{"formula": "hydroxylated monoclinic HfO2(-111) surface (2.3 terminal OH/nm², 2.3 bridging OH/nm²)", "case": "surface Hf atom (bonded to 6 O, and to O of the adsorbate; 1.7 Å below the adsorbate-free surface's top heavy atom) beside the adsorbed product of the step O-H* + O-Hf(OtBu)3* → (O)2Hf(OtBu)2* + tBuOH (earlier: Hf(OtBu)4 binds at O-H and loses OtBu as tBuOH), coverage 0.76 × 10¹⁴ cm⁻²", "xc": "r2SCAN ΔSCF on r2SCAN+rVV10 geometries", "remark": "its lab check passed, but had no case like this; the product may have lower forms; less sure for a transition metal in a compound", "Hf 4f7/2 relative binding energy (substrate line set to zero) [eV]": 0.26, "Hf 4f7/2 CLS in the initial-state approximation, relative to the substrate peak [eV]": 0.26, "Hf 4f7/2 final-state shift vs. the substrate line [eV]": 0.00}